| Compound | Space group | Method | Result |
|---|---|---|---|
| TiW | Pbcm | r2SCAN | mean Bader basin volume (Ti) 12.1 Å³; mean Bader basin volume (W) 20.3 Å³ |
| CsCrP2Se6S | C2 | r²SCAN+rVV10 | band centre from the valence band top (filled shells, Se 4p) -2.27 eV; electrons per atom (filled shells, S 3p) 4.4; band centre from the valence band top (filled shells, S 3p) -3.61 eV |